formula  symmetry  method  mass density [g/cm^3]  mean nearest-neighbour distance [Å]  a-axis length [Å]  unit-cell edge length c [Å]  average of the 12 shortest interatomic distances from the Cd site [Å]
CdPtAl5  P4/mmm  r2SCAN  5.950  2.657  4.155  7.153  2.952